Calculated properties

* Sr4Nb2O9 (C2/c): r2SCAN shifted to the HSE06 gap refractive index at 589 nm (at 15° from a) 2.05, refractive index at 589 nm (along b) 2.06, refractive index at 589 nm (at 35° from c) 2.06
* BiCuNiS3 (P212121): r2SCAN + spin-orbit coupling valence spin splitting 7 meV, valence spin splitting coefficient α 0.16 eV Å, conduction spin splitting 43 meV